First-principles data

the reaction Ru(tmm)(CO)2* → Ru(CO)2* + tmm* on Ru(0001) precovered with 9.8 O per nm², 1.02 nm² cell, tmm: trimethylenemethane
functional: optB88-vdW//rev-vdW-DF2
remark: this method puts whole depositions too far uphill
ΔrE for separately adsorbed species: -0.58 eV

amorphous ZrSiO4 network, reaction Si-O + H2O → Si-OH + H-O of one molecule with one Si-O bond, one 1.62 Å bond screened for low product energy, nearest neighbours 4 O for the attacked Si and 1 Si plus 2 Zr for the leaving O, whose remaining bonds lie 90° and 171° from this one
functional: rev-vdW-DF2 on r²SCAN+rVV10 geometries
remark: the same calculation in r2SCAN+rVV10 missed its lab check on reaction energies; a learned potential made the glass; other bonds change too; the search is unsure in glasses with a metal; the attacked bond doesn't fully break
reaction energy relative to the gas-phase molecule and the pristine glass (negative = exothermic): -0.82 eV

elementary step O2* → 2O* on Rh(211) with an O precoverage of 16.9 × 10¹⁴ atoms/cm², A = 1.07 nm²
functional: rev-vdW-DF2
remark: not checked against measurements; the surface itself rearranges; the layer rearranges into a higher form than its reference, and a lower one may exist; an adsorbed state may be short-lived; the layer has a lower arrangement that the search missed; may include a further rebuilding of the surface; the layer is metastable; the products may have a lower form, or attract
ΔrE for separately adsorbed species: -0.33 eV

C2H4* dissociation to CH2CH* + H* over the Ru/Si-terminated CsCl-type RuSi(110) slab
functional: optB88-vdW//rev-vdW-DF2
remark: not checked against measurements
ΔrE for separately adsorbed species: 0.39 eV

pristine TiN(100), reaction Mo(PhEt)2 → C16H19Mo* + H* (by C-H scission, on the surface's metal atoms; Mo(PhEt)2 = bis(ethylbenzene)molybdenum) at a full inhibitor layer of ethanol (bound by EtOH → C2H5O* + ½ H2; 6.7 per nm²), supercell area of 1.78 nm²
functional: r²SCAN+rVV10
remark: not checked against measurements; other bonds change too
reaction energy to the adsorbed products, relative to the separated reactants: 1.78 eV

otherwise clean Si0.75Ge0.25(001)-(2×1) coherently strained to Si (−1.0% strain), reaction Cl* + H* → HCl(g) (recombinative desorption) at neighbouring atoms of two dimers in one row (Si-Cl and Ge-H), surface supercell of 2.36 nm²
functional: r²SCAN+rVV10
remark: not checked against measurements; one random arrangement of the alloy
energy of reaction to the separated products: 2.19 eV

reaction H2* → 2 H* on Al-terminated θ-CuAl2(001) precovered with 2.7 (Cp) per nm², A = 1.83 nm²
functional: rev-vdW-DF2
remark: not checked against measurements
ΔrE for separately adsorbed species: 0.01 eV

the reaction Ir(C2H5)(CO)3* → Ir(CO)3* + C2H5* on Ir(111)
functional: optB88-vdW//rev-vdW-DF2
remark: this method puts whole depositions too far uphill; a ligand is bound by another atom than usual
ΔrE for separately adsorbed species: -0.14 eV

the reaction CH2CH* + O* → C2H2* + OH* on Mo(111)
functional: rev-vdW-DF2
remark: not checked against measurements
ΔrE for separately adsorbed species: -0.20 eV

Cl-transfer step from adsorbed SiCl2CH3 to the W(110) surface, SiCl2CH3* → SiClCH3* + Cl*
functional: optB88-vdW//rev-vdW-DF2
remark: not checked against measurements
ΔrE for separately adsorbed species: -0.34 eV

Al(CH3)ClI* ⟶ Al(CH3)I* + Cl* at the Al-terminated (110) facet of γ-phase TiAl
functional: rev-vdW-DF2
remark: this method puts whole depositions too far uphill
ΔrE for separately adsorbed species: 0.16 eV

amorphous HfO2 with 6.7 OH per nm², reaction O-H* + Hf(NMe2)4 → O-Hf(NMe2)3* + HNMe2 (Hf(NMe2)4 = tetrakis(dimethylamido)hafnium) at a full inhibitor layer of CF3COOH (bound by CF3COOH + OH* → C2O2F3* + H2O; 4.2 per nm²), less one molecule per cell,, 1.19 nm² cell
functional: rev-vdW-DF2//r²SCAN+rVV10
remark: not checked against measurements; one patch of a glass that a learned potential made
reaction energy to the adsorbed products, relative to the separated reactants: -0.75 eV
energy of the separated products relative to the separated reactants: -0.47 eV

a-Al2O3 with a surface OH coverage of 7.2 per nm², reaction [C4H9O3P]H* + Hf(NMe2)4 → [C4H9O3P]Hf(NMe2)3* + HNMe2 (Hf(NMe2)4 = tetrakis(dimethylamido)hafnium) at a full inhibitor layer of butylphosphonic acid (bound by BuPO3H2 + OH* → PC4H10O3* + H2O; 5.4 per nm²), supercell area of 1.11 nm²
functional: rev-vdW-DF2//r²SCAN+rVV10
remark: not checked against measurements; a chelated product may be lower; a product has no bond to the surface, and might desorb; one patch of a glass that a learned potential made; other bonds change too; the reference layer relaxed to a lower form; the slab has a lower form
reaction energy to the adsorbed products, relative to the separated reactants: -0.81 eV
energy of the separated products relative to the separated reactants: -0.21 eV

AlN(0001) fully covered by NH2 and NH3 in a 3:1 ratio, one per top Al site, reaction N-H* + HfCp2Cl2 → N-Hf(C5H5)Cl2* + CpH (with that N pulled off the surface, so that the unit has no bond to the surface; HfCp2Cl2 = dichlorobis(cyclopentadienyl)hafnium), supercell area of 1.00 nm²
functional: optB88-vdW//r²SCAN+rVV10
remark: not checked against measurements; a product has no bond to the surface, and might desorb; the polar slab has an unscreened field
reaction energy to the adsorbed products, relative to the separated reactants: 1.00 eV
energy of the separated products relative to the separated reactants: 1.55 eV
byproduct desorption energy, E_des: 0.55 eV

amorphous Hf2Si2O5N2, reaction Si-N + HF → Si-F + H-N of one molecule with one Si-N bond, at one 1.69 Å bond picked for a low transition state, with the attacked Si bonded to 3 O and 1 N, and the leaving N to 1 Si and 3 Hf at angles of 95°, 97° and 138° to the bond
functional: rev-vdW-DF2 on r²SCAN+rVV10 geometries
remark: the same calculation in r2SCAN+rVV10 missed its lab check on reaction energies; a learned potential made the glass; other bonds change too; the search is unsure in glasses with a metal; the molecule falls apart with no barrier; the attacked bond doesn't fully break
reaction energy relative to the gas-phase molecule and the pristine glass (negative = exothermic): -0.93 eV

reaction cyclo[CH2CH2CH2CH2CH2]* → cyclo[CH2CH2CH2CH2CH]* + H* on Si-terminated hexagonal MoSi2(10-11)
functional: rev-vdW-DF2
remark: not checked against measurements
ΔrE for separately adsorbed species: -0.34 eV